## rock-salt VO (Fm-3m)
LDA results
remark: not the ground state; doubtful
formation energy from the elements: -1.8 eV atom⁻¹
observed: formation enthalpy = -431.8 kJ/mol (face-centred cubic, 298 K)

## C54 titanium disilicide (Fddd), +1.2% uniaxial strain along [010]
PET-MAD-S 1.6 (machine-learned potential) results
strain energy: 1.592 meV per atom
uniaxial stress σ (positive in tension): 3.000 GPa

## W$_4$MoN$_5$ (Cm), +1% uniaxial strain along [100]
PET-MAD-S 1.6 (machine-learned potential) results
average volume per atom: 10 Å³/atom

## NbWAl$_6$ (P4/mmm)
PBE results
computed band-gap energy: 0.0 eV

## MnPO$_3$, 2D sheet
HSE06 results
remark: not the ground state
computed band-gap energy: 4.4 eV

## Sr$_2$TiNbO$_6$ (P4/mmm), -2% biaxial strain in the (001) plane
r²SCAN+rVV10 results
remark: doubtful: the k-mesh, or the interpolation on it, may be too coarse
D(E) averaged from about 0.2 eV below to about 0.2 eV above E$_F$: 0.195 states/eV per atom

## Hg$_2$Ga (P-62m)
PBE results
formation energy from the elements: 0.1 eV atom⁻¹

## sinoite (disilicon dinitride oxide)
SCAN results
computed smallest direct gap: 5.598 eV

## vanadium nitride (P6$_3$/mmc), started as P63/mmc
LDA results
computed band-gap energy: 0.0 eV
observed: VN (NaCl type, Fm-3m): band gap = 0 eV (a metal, no gap)

## Hf5TaN6 (Amm2), +1.6% biaxial strain in the (001) plane
PBE results
D(E) averaged from about 0.4 eV below to about 0.4 eV above E$_F$: 0.301 states/eV per atom
strain energy: 10.44 meV per atom
mean biaxial stress (tension positive): 8.944 GPa

## NbW$_3$S$_8$ (Cm), -3% uniaxial strain along [010], other dimensions held
r²SCAN+D3(BJ) results
D(E) averaged from about 0.4 eV below to about 0.4 eV above E$_F$: 0.295 states/eV per atom
strain energy: 13.35 meV per atom
uniaxial stress σ (positive in tension): -7.923 GPa

## MgZn$_6$O$_7$ (C2/m)
PBE results
average volume per atom: 10 Å³/atom

## CoZn$_3$O$_4$ (Pm)
LDA results
maximum local spin moment: 2.390 μB

## AgCuCl$_2$ (R-3m)
PET-OMat-S (machine-learned potential) results
formation energy from the elements: -0.5 eV atom⁻¹

## lanthanum yttrium oxide (P3m1), +4.5% biaxial strain in the (10-10) plane
PBE results
average volume per atom: 16 Å³/atom

## CdZnF4, sheet
PBEsol results
lattice parameter a: 3.289 Å
b-axis lattice constant: 5.754 Å
avg. NN distance r$_{NN}$: 2.081 Å
thickness excluding van der Waals radii: 2.008 Å
shortest Cd nearest-neighbour distance: 2.228 Å
distance from cadmium to the furthest atom in its first coordination sphere: 2.247 Å